Computed values

Within r²SCAN+rVV10, Rb2K5O2I3 [I4/mmm, No. 139] is found to have a heat of formation of -1.49 eV per atom.
C5H15NO6P2 [P-1, No. 2] was studied in r²SCAN+rVV10, where its C44 equals 7.1 GPa, its C55 equals 5.9 GPa, its C66 equals 6.3 GPa, its C14 equals 3.0 GPa, its C15 equals -0.6 GPa and its C16 equals 1.0 GPa.
LaNi4Ir [Cmmm, No. 65] was studied in r2SCAN, where its per-atom electron population of the occupied Ir(5d) states equals 8.1 and its Ir 5d-band center vs. EF (occupied states) equals -2.83 eV.
Within r²SCAN+rVV10, RhSCl [P3m1] is found to have a per-atom electron population of the occupied Rh(4d) states of 7.8, a barycentre of the filled part of the Rh 4d band referenced to the valence band edge Ev of -2.58 eV, a per-atom electron population of the occupied S(3p) states of 4.2, a barycentre of the filled part of the S 3p band referenced to the valence band edge Ev of -3.75 eV, a per-atom electron population of the occupied Cl(3p) states of 5.4 and a barycentre of the filled part of the Cl 3p band referenced to the valence band edge Ev of -3.85 eV.
MnPt4Cu4 [I4/mmm] was studied in r2SCAN, where its avg. Bader charge (Mn) equals 0.93 e, its avg. Bader charge (Pt) equals -0.48 e and its avg. Bader charge (Cu) equals 0.25 e.
Mg2Co [Fddd, No. 70] was studied in r2SCAN, where its DOS at EF equals 0.30 per eV per atom.
Sc4Ni2Ga5 [P2/m, No. 10] was studied in r2SCAN, where its ρλ along the worst axis equals 27.1 ×10⁻¹⁶ Ω m².
Within r2SCAN, La3Ag4Au2 [C2/m, No. 12] is found to have a DOS at EF of 0.79 per eV per atom.
Ti4C3S [P6_3/mmc, No. 194] was studied in r2SCAN (remark: metallic, and in good metals electrons carry most of the heat), where its bulk-to-shear modulus ratio equals 1.32, its longitudinal speed of sound equals 9.61 km/s, its transverse elastic wave velocity vt equals 5.90 km/s, its average speed of sound equals 6.52 km/s, its Debye temperature θD equals 865 K and its lower limit of lattice thermal conductivity equals 2.4 W/(m·K).
ScCuAgGa [F-43m, No. 216] was studied in r2SCAN, where its Drude plasma frequency equals 5.01 eV, its rms band velocity at the Fermi level equals 6.77 ×10⁵ m/s and its product of resistivity and mean free path equals 13.8 ×10⁻¹⁶ Ω m².
Ca2Pt6GeP [Pmmn, No. 59] was studied in r2SCAN, where its interband ε2 at 0.5 eV equals 98, its interband ε2 at 0.75 eV equals 58, its interband ε2 at 1 eV equals 31, its interband ε2 at 1.25 eV equals 20, its interband ε2 at 1.5 eV equals 16 and its interband ε2 at 2 eV equals 16.
Li3GdI2Br4 [C2, No. 5] was studied in HSE06, where its computed Eg (direct) equals 4.17 eV and its computed band gap including spin-orbit coupling equals 3.73 eV.